Calculated properties

- monoclinic Rb2CaSnO4 in P2/m: mBEEF formation energy from the elements -2.07 eV atom⁻¹
- CaBi2O6 in P-31m, +0.5% biaxial strain in the (0001) plane: DSH calculated Eg 3.87 eV
- trigonal K2SnH6 in P-3m1: RPA@r2SCAN formation energy from the elements -0.02 eV atom⁻¹
- cubic Mg3NBi in Pm-3m: r2SCAN ν_VRH 0.196, speed of sound (longitudinal, polycrystalline) 5.332 km s⁻¹, polycrystalline shear wave velocity 3.278 km s⁻¹, Debye temperature ΘD from the average sound velocity 419.8 K
- trigonal WSTe in P3m1: r2SCAN+rVV10 lowest zone-centre optic mode frequency (negative when imaginary) 19.68 cm^-1
- tetragonal Al2CS in P-4m2, under 4.5 GPa pressure: GW (G0W0@r2SCAN) calculated Eg 1.43 eV
- V2Pd5Pt in I4/mmm: HSE06 (remark: not the ground state) bulk elastic modulus 169 GPa
- ScAu4 in I4/m, +1.6% uniaxial strain along [110]: PET-OMat-S (machine-learned potential) lowest zone-centre optic mode frequency (negative when imaginary) 66.81 cm^-1
- TlScTe2 in R3m: BLYP lowest zone-centre optic mode frequency (negative when imaginary) 34.71 cm^-1
- monoclinic Na2Hf2O5 in C2/m: DD-PBE0 calculated Eg 6.64 eV
- tetragonal Cs3AuI2 in I4/mmm: LDA hole conductivity effective mass (directional harmonic mean) 0.897 m₀, VRH shear modulus G 5.21 GPa, Hill-averaged Young's modulus 13.78 GPa, stiffness matrix element C11 20.06 GPa, stiffness matrix element C12 16.52 GPa
- tetragonal KLiS in P4/nmm: RPA@r2SCAN formation energy from the elements -1.50 eV atom⁻¹
- Ti6Al3CN2 in C2/m: r2SCAN average Ti-site bond length (3 nearest neighbors) 2.085 Å
- Ga3In2Bi5 in I-4m2, +1.6% biaxial strain in the (100) plane: r2SCAN D(E) averaged from about 0.2 eV below to about 0.2 eV above EF 0.088 states/eV per atom, strain-induced change in total energy 3.862 meV/atom, average in-plane normal stress (+ tensile, − compressive) 1.111 GPa
- rhombohedral CBiO3 in R-3m: MS-B86bl (remark: doubtful: it includes the strain energy of another functional's geometry) formation energy from the elements -1.07 eV atom⁻¹
- tetragonal TaNi2Si2 in I4/mmm: PBEsol V/N 12.6 Å^3/atom
- hexagonal Ni2Co3Pd in P-6m2, -0.5% biaxial strain parallel to (11-20): vdW-DF-C09 magnetic moment per atom 1.14 μB/atom
- monoclinic RbBe2F5 in C2, +4.5% [010]/[100] shear strain: optB88-vdW calculated Eg 7.39 eV
- Zr2GaP in R-3m: PET-MAD-S 1.6 (machine-learned potential) (remark: without LO-TO splitting) highest-frequency Γ mode without LO–TO splitting 353 cm^-1
- Ga4PBi3 in R3m: r2SCAN density 6.721 g cm⁻³, average nearest-neighbour interatomic distance 2.598 Å, unit-cell edge length a 4.338 Å, length of lattice vector c 42.61 Å, average Bi-site bond length (4 nearest neighbors) 2.708 Å
- A15 Ta3Au, [001] axis strained uniaxially by -0.5%: r2SCAN (remark: without LO-TO splitting) highest-frequency Γ mode without LO–TO splitting 225 cm^-1
- orthorhombic CaSc2O4 in Cmcm: PET-OMAD-S (machine-learned potential) bulk elastic modulus 152 GPa
- monoclinic AcCuF6 in C2/m, under 2.5 GPa pressure: r2SCAN+rVV10 largest local spin magnetic moment μ_spin 1.237 μ_B
- YNaSTe in Cmmm: r2SCAN average ε∞ 6.398, zero-frequency electronic refractive index (directional average) 2.530
- tetragonal HfPt8 in I4/mmm: SevenNet-0 (machine-learned potential) lowest zone-centre optic mode frequency (negative when imaginary) 38.33 cm^-1
- cubic ZrRuAl2 in F-43m: r2SCAN formation energy from the elements -0.58 eV atom⁻¹
- CsCl-type CoFe, -2% biaxial strain parallel to (111): EAM (force field) lowest zone-centre optic mode frequency (negative when imaginary) 276.5 cm^-1
- trigonal Ga4P3As in P3m1, -0.5% biaxial strain parallel to (11-20): HSE06 calculated Eg 1.78 eV [measured: GaP0.75As0.25 (alloy, F-43m): band gap = 2.12 eV (300 K, indirect, single-crystal epitaxial film, optical measurement)]
- orthorhombic Ti2NbGe2Si4 in C222: optPBE-vdW D(E) averaged from about 0.2 eV below to about 0.2 eV above EF 0.334 states/eV per atom
- monoclinic SnPtS3Se in Cm: TM calculated minimum direct energy gap 1.228 eV
- tetragonal Ba2CaScSb2 in P-4m2: HSE06 bulk elastic modulus 25 GPa
- monoclinic Al4Se3STe2 in C2: PBEsol (remark: doubtful: this method may have relaxed the cell to another structure than the given one) D(E) averaged from about 0.2 eV below to about 0.2 eV above EF 0.053 states/eV per atom